DFT results

Calculations on the Vac_Pd⁰ defect in BaPd₂Al₅ [Immm] (vs. pure elements, 32 atoms/cell) with r2SCAN yield a defect formation energy of 2.86 eV. Calculations on the (110) surface of zinc-blende InP [F-43m] (14.5 Å film) with HSE06 yield a mean distance to the nearest neighbour of 2.536 Å, a distance between the film's outermost nuclei of 12.95 Å and a shortest distance between two atoms of 2.510 Å. Calculations on the (110) surface of MoRh [P4/mmm] (5.8 Å film) with PBEsol yield a surface energy of 3.31 J/m². Calculations on the (100) face of VCr₈ [I4/mmm] (12.7 Å thin film) with PBEsol yield a calculated band gap of 0.00 eV. With HSE06, we obtain for the Vac_Ir⁰ defect (8-fold site) in MgIr₂Sn₂ [Pmmn] (vs. pure elements, 30 atoms/cell) (remark: doubtful: it includes the strain energy of another functional's geometry) a defect formation energy of 1.10 eV. With HISS, we obtain for the W_Y defect (6-fold site) in Y₂VO₅ [C2/c] (on 1 of 8 sublattice sites) a calculated gap between filled and empty levels of 1.597 eV, a net spin moment of the cell of 7 μB and a largest spin moment on one atom of 1.498 μB. With r2SCAN+SOC, we obtain for a neutral Al vacancy in Nb2Mo4IrAl [Pm] (32-atom cell, from the pure elements) (remark: doubtful: it includes the strain energy of another functional's geometry) a defect formation energy of 3.89 eV. With HSE06, we obtain for BaInSb [Pnma] a calculated band gap of 0.00 eV. With r2SCAN, we obtain for the (100) face of ScPtCu [I4mm] (8.4 Å thin film) a mean distance to the nearest neighbour of 2.655 Å, a distance between the film's outermost nuclei of 6.592 Å and a shortest distance between two atoms of 2.627 Å. Calculations on the Vac_Se⁰ defect (next to 4 Mo) in Chevrel-phase Mo₆AgSe₈ (30-atom supercell) with PBEsol yield a density of states within about 0.4 eV of the Fermi level of 0.593 states/eV per atom. Calculations on a neutral Hg-on-Se antisite (site 2 of 3) in Hg2Zn3Se5 [Cm] (30-atom cell) with B3LYP+SOC yield a calculated widest gap near the Fermi level of 1.325 eV and a calculated gap between filled and empty levels of 1.325 eV. With LDA, we obtain for the (11-20) face of CaCuAs [P-6m2] (8.1 Å thin film) a density of states within about 0.2 eV of the Fermi level of 0.145 states/eV per atom.